DFT results

Crystal, Symmetry, Case, Theory, Remark, Result
Pb3Si3N8, #174, -1.6% biaxial strain in the (0001) plane, hybrid DFT (HSE06), -, calculated minimum direct band gap 1.470 eV; strain energy 6.029 meV atom⁻¹; ⟨σ_∥⟩ (tension positive) -4.264 GPa
C16H12S2, #4, -, DFT-LDA, doubtful, directionally averaged hole effective mass (harmonic mean) 6.058 m₀
ZnGa2SnN4, #6, -, PET-MAD-S 1.6 (machine-learned potential), -, lowest optical phonon frequency at Γ (imaginary shown as negative) 109.0 1/cm
PtPd2Zn6, C2/m, -2.25% biaxial strain in the (001) plane, HISS, -, V/N 14.0 A^3/atom
HfGe, #62, -, DFT (PBEsol), -, density of electronic states g(E) within roughly 0.4 eV on either side of the Fermi level 0.278 states/eV per atom; G_Hill 74.18 GPa; E_VRH 189.1 GPa; polycrystalline Poisson's ratio ν (Hill average) 0.275; v_L (polycrystal) 4.519 km s⁻¹; transverse sound velocity v_t of the polycrystalline aggregate 2.517 km s⁻¹
Ni2AuZn, #139, -1.5% biaxial strain in the (001) plane, TPSS, "doubtful: the average over energy may be far from the value at the Fermi level itself, and can even change the other way", density of electronic states g(E) within roughly 0.2 eV on either side of the Fermi level 0.877 states/eV per atom
Pt2Mo-type VNi2, -, +4.5% shear strain between [010] and [100], DFT (r2SCAN), -, average nearest-neighbor distance ⟨d_NN⟩ 2.457 angstrom; shortest V–X distance (X in the first shell) 2.468 angstrom; longest V–neighbour distance in the first coordination sphere 2.547 angstrom
RbCrSe2, #166, spins parallel, TASK, -, magnetization M 0.75 μB/atom
CdPb3Se2Te2, #160, on the lattice of MgPb3Se2Te2, r²SCAN+rVV10, -, calculated minimum direct band gap 0.965 eV
Zr4NiPtGe2Si2, #8, -, hybrid DFT (HSE06), -, formation enthalpy -1.04 eV atom⁻¹
Ti2Cu3Ag3, #25, +1.2% biaxial strain in the (001) plane, EAM (force field), -, V/N 15.9 A^3/atom
Ni2GaS4, #227, -, hybrid DFT (HSE06), -, formation enthalpy -0.38 eV atom⁻¹
Fe3CuSi4, #146, -, hybrid DFT (HSE06), -, magnetization M 0.38 μB/atom
Y3Ir2AgIn3, #189, at 8 GPa, EV93, -, calculated band-gap energy 0.00 eV
LaSc3As4Se4, #6, -, M06, -, calculated band-gap energy 1.10 eV
Cr2BiTe6, #162, no spin, DFT (PBEsol), -, density of electronic states g(E) within roughly 0.4 eV on either side of the Fermi level 1.177 states/eV per atom; E − E(FM start) 714.8 meV per Cr atom